formula; symmetry; functional; enthalpy of formation [eV atom⁻¹]
monoclinic C14H8O4; No. 14; r2SCAN+rVV10; -0.28
TiV2Si6; C222; DFT (r2SCAN); -0.48
orthorhombic Li2MgI2Br2; No. 65; r2SCAN+rVV10; -1.50
cubic Rh7Bi; No. 225; DFT (r2SCAN); 0.04
monoclinic Cr2Pu5S12; No. 12; DFT (r2SCAN); -1.71
monoclinic PrEr3S6; No. 11; DFT (r2SCAN); -2.42
rhombohedral Tl3Er3US8; No. 166; r2SCAN+rVV10; -1.72
CrAmI6; C2/m; r2SCAN+U+rVV10; -0.89
trigonal Ag2PtI6; No. 162; r2SCAN+rVV10; -0.20
monoclinic RbPbPO4; No. 11; DFT (r2SCAN); -2.19
triclinic TlRu(HF2)F4; No. 1; DFT (r2SCAN); -1.93
tetragonal Pt2Ge; No. 129; DFT (r2SCAN); -0.32
monoclinic K2Be2Si3O9; No. 14; DFT (r2SCAN); -2.90
La8Zn2Al; C2/m; DFT (r2SCAN); -0.20
monoclinic RbHg2F8; No. 12; r2SCAN+rVV10; -1.51
HfZr; Pmma; DFT (r2SCAN); 0.01
hexagonal PdCu3Ga3; No. 176; DFT (r2SCAN); -0.21
tetragonal Fe19GaN5; No. 83; DFT (r2SCAN); -0.06
triclinic La3AlCrSe7; No. 1; r2SCAN+rVV10; -1.83
monoclinic MgTi3Zn6; No. 11; DFT (r2SCAN); -0.17
trigonal NbCr3Ga2C2; No. 156; DFT (r2SCAN); -0.21
tetragonal BaSiAs2; No. 122; r2SCAN+rVV10; -0.80
rhombohedral Ba3YbInS6; No. 167; r2SCAN+rVV10; -2.05
rhombohedral Cs2CaNb6Cl18; No. 148; r2SCAN+rVV10; -1.90